Simulation summary

| Compound | Space group | Case | Method | Remark | Mean change in bond length on relaxing from the ideal cut [%] | Largest distance between nuclei across the wire [Å] |
|---|---|---|---|---|---|---|
| Cu3Al | Pmmn | free-standing 0.49 nm diameter [010] nanowire, with the a axis shorter than b, 8 atoms per repeat, as Al2Cu6 | r2SCAN meta-GGA | magnetic here, unlike the bulk, perhaps spuriously | -1.6 | 3.0 |
| Ru2Si | #62 | free-standing [010] nanowire (d = 0.61 nm), 9 atoms per repeat, as Ru6Si3 | r2SCAN meta-GGA | magnetic here, unlike the bulk, perhaps spuriously | -3.4 | 5.0 |
| TaSi2 | P6222 | free-standing 0.65 nm diameter [0001] nanowire, 15 atoms per repeat, as Ta5Si10 | r2SCAN meta-GGA | partly reconstructed from the ideal cut | 5.7 | 5.9 |
| PdSi | Pnma | free-standing 0.47 nm diameter [010] nanowire, 4 atoms per repeat, as Pd2Si2 | r2SCAN meta-GGA | - | -7.5 | 3.4 |
| ditantalum silicide (Ta2Si) | #140 | free-standing [001] nanowire (d = 0.49 nm), 6 atoms per repeat, as Ta4Si2 | r2SCAN meta-GGA | magnetic here, unlike the bulk, perhaps spuriously | -2.1 | 3.3 |